Computed values

* Ti2CO (space group P4/mmm): PBEsol electronic DOS in a window of about ±0.4 eV centered on the Fermi energy 0.439 states/eV per atom, G_H 173.5 GPa, Young's modulus (Voigt–Reuss–Hill average) 426.1 GPa, energy of mixing ΔE_mix (reference states: TiC and TiO, both in space group Fm-3m) -124.7 meV/atom, ν_H 0.228, polycrystalline P-wave velocity 9.616 km/s
* CuIr4Y2P3 (space group P-4m2), Te atom occupying a P lattice site (4-fold site), sublattice concentration 1/12: r2SCAN+SOC (remark: doubtful: the average over energy may be far from the value at the Fermi level itself, and can even change the other way) electronic DOS in a window of about ±0.4 eV centered on the Fermi energy 0.352 states/eV per atom
* MoNb2TaC2 (space group P3m1), Si atom occupying a C lattice site (next to 6 Nb), sublattice concentration 1/8: PBEsol electronic DOS in a window of about ±0.4 eV centered on the Fermi energy 0.430 states/eV per atom
* Al3Ga5Ca2 (space group P-4m2), neutral Ga on the Al site (5-fold site), supercell of 30 atoms: r²SCAN electronic DOS in a window of about ±0.4 eV centered on the Fermi energy 0.226 states/eV per atom
* FeRu2Ti3 (space group P4/mmm): HSEsol (remark: doubtful: the average over energy may be far from the value at the Fermi level itself, and can even change the other way) electronic DOS in a window of about ±0.4 eV centered on the Fermi energy 0.158 states/eV per atom
* Ta3HfC2 (space group P6_3/mmc), neutral O interstitial defect, supercell of 48 atoms: r2SCAN+rVV10 electronic DOS in a window of about ±0.4 eV centered on the Fermi energy 0.498 states/eV per atom
* Hf3ScN4 (space group Pm-3m): SCAN+rVV10 electronic DOS in a window of about ±0.4 eV centered on the Fermi energy 0.265 states/eV per atom
* Al2Au4ScCa (space group R-3m), Ga atom occupying an Al lattice site, sublattice concentration 1/8: PBEsol electronic DOS in a window of about ±0.4 eV centered on the Fermi energy 0.398 states/eV per atom